Simulation summary

According to r2SCAN meta-GGA, ZrGe2O6(11-1) surface [C2/c] (terminated by O over Ge) has an outer atoms move out from slab middle (O) of -0.13 Å.
At the HSE06 hybrid DFT level, the (11-20) surface plane of europium triperchlorate (Eu(ClO4)3) [P6_3/m] (terminated by O over 2 O, a half-occupied layer of Cl2O2, 2 O, Cl, 2 O and Cl, from the bulk band edges) shows an electron affinity of 8.5 eV.
According to r2SCAN meta-GGA, the (10-17) surface of ilmenite-type ZnTiO3 [R-3] (ending in O over Zn, O and Ti2O2, from the bulk band edges) has an electron affinity of 3.9 eV.
At the r2SCAN with HSE06 band edges level, a Na vacancy (V_Na) in tetragonal sodium tetrahydridoborate [P4_2/nmc] (in equilibrium with the phases into which the crystal would decompose) (remark: further charges may be stable) shows a formation energy with Fermi level in mid gap of 2.37 eV.
At the HSE06 hybrid DFT level, a Li–Li defect pair (Li_Ga–Li_i) in monoclinic gallium sesquioxide (remark: the host may rearrange around Li_Ga–Li_i(+2); shallow levels aren't counted) shows a highest stable charge of 2 e.
According to r2SCAN meta-GGA, Al3Dy(01-12) surface [R-3m] (terminated by 2 Al over DyAl) has a work function of 4.2 eV.
At the r2SCAN meta-GGA level, double perovskite IrCoLa2O6 shows a nearest neighbours (Co–O) of 2.01 Å, a nearest neighbours (Ir–O) of 2.01 Å and a nearest neighbours (La–O) of 2.42 Å.
According to r2SCAN on a learned potential's paths, Si_i migration in Ti2GeSi3 [C222_1] (path: the easiest) has a migration barrier of 0.06 eV.
According to r2SCAN meta-GGA, Mg8Ca3Sr(10-11) surface [R3m] (terminated by Mg over Ca, 3 Mg, Ca, Mg and Ca and, on the other side, terminated by Sr over 3 Mg) has a mean surface energy of 0.70 J/m² and a mean tensile surface stress averaged over directions of 0.3 N/m.
According to HSE06 hybrid DFT, Mo2Ba5N7(111) surface [P-1] (terminated by Ba over Ba, N, N, N, 2 Ba, BaN, N, N and Mo, from the bulk band edges) (remark: The ionisation energy lies outside the usual range, so it may be wrong) has an ionization potential of 1.6 eV.
At the r2SCAN with HSE06 band edges level, a F substitutional on O (F_O) in GeSe2O6 [Pa-3] shows an emission width at 300 K (hole capture at charge 0) of 0.72 eV.
At the r2SCAN meta-GGA level, NiYb(001) surface [Pnma] (terminated by NiYb over NiYb) shows a surface energy of 1.2 J/m2.
At the r2SCAN meta-GGA level, the (010) surface plane of potassium hydrogen phosphoramidate (KPO3NH3) [P2_1/c] (terminated by 3 O over PH3) shows an outer atoms move out from slab middle (O) of -0.23 Å.
At the r2SCAN meta-GGA level, Ga4V2Zr(101) surface [I4/mmm] (terminated by 2 Ga over V) shows a moment within spheres of topmost atoms (V) of 1.85 μB.
According to r2SCAN with HSE06 band edges, Zn on S's site in Mg2ZnS3 [Cc] (site 4a at 0.38 0.08 0.13) (remark: further charges may be stable) has a zero phonon line (hole capture at charge +1) of 2.14 eV, a relaxation energy (hole capture at charge +1) of 0.84 eV, a mean phonon energy (hole capture at charge +1) of 25 meV, a classical barrier to nonradiative capture (hole capture at charge +1) of 0.50 eV, an emission peak if radiative (hole capture at charge +1) of 1.30 eV and an emission width at 300 K (hole capture at charge +1) of 0.51 eV.
At the HSE06 hybrid DFT level, a H interstitial (H_i) in monoclinic TaBiBa2O6 (remark: The perfect crystal gains by a distortion that a defect or a carrier set off in another calculation, so it is probably unstable at 0 K, and these numbers are for the undistorted form) shows a transition level above valence band (+1/-1) of 2.33 eV and a transition level below conduction band (+1/-1) of 1.20 eV.
According to r2SCAN+U, NbCrCa2O6(001) surface [P2_1/c] (terminated by Ca2O2 over 2 O and, on the other side, terminated by 2 O over CrNb) has a mean surface energy of 1.42 J/m², a filled surface states above valence top of 0.59 eV and a mean tensile surface stress averaged over directions of 0.9 N/m.
At the r2SCAN meta-GGA level, the (104) surface of Fe3NiAl4 [P4/mmm] (ending in Fe3NiAl4 over Fe3NiAl4) shows a tensile surface stress averaged over directions of 2.8 N/m.
At the HSE06 hybrid DFT level, a F interstitial (F_i) in rutile (titanium(IV) oxide) shows a transition level above valence band (+1/-1) of 1.96 eV and a transition level below conduction band (+1/-1) of 1.44 eV.
At the r2SCAN+rVV10 level, the (100) surface of Sr2Bi3 [Pnna] (ending in half a plane of Bi over 2 Bi) shows a work function of 4.3 eV.
At the r2SCAN meta-GGA level, Re migration by the vacancy mechanism in Ti [P63/mmc] (hcp, on Ti's site, paired with a vacancy of Ti) shows a migration barrier (within the (0 0 1) plane) of 0.83 eV, a top of the highest hop in which the guest moves of 0.83 eV, a upper bound on the migration barrier (in all three dimensions) of 0.92 eV, an activation energy of diffusion of 2.91 eV, a vacancy formation energy of 2.34 eV and a solute-vacancy binding energy (positive if they attract) of 0.26 eV.
According to r2SCAN on a learned potential's paths, Al_i migration in TiSi2-type Al2Ru (path: the easiest that leads in all three directions) (remark: The barrier in all three directions came out 0.06 eV below that of the easiest path, which can't be so. The two calculations differ in their size corrections or in the hops that they took to DFT, and both are that unsure) has a migration barrier in all three directions of 0.42 eV.
According to HSE06 hybrid DFT, the (001) surface of Cu3PSe3S [Cm] (ending in half a plane of Cu over 2 Se, from the bulk band edges) has an ionization potential of 4.9 eV.
According to r2SCAN with HSE06 band edges, wurtzite-derived Mg2PN3 has a p type limit above valence band of -0.10 eV and a n type limit below conduction band of 1.24 eV.